Computed values

DFT (r2SCAN) predicts that Zr2Ca2BaO7 in Imm2, orthorhombic has a ⟨V_Bader⟩(Ba) of 23.9 Å^3, a ⟨V_Bader⟩(Ca) of 11.2 Å^3, a ⟨V_Bader⟩(Zr) of 10.4 Å^3 and a ⟨V_Bader⟩(O) of 15.5 Å^3.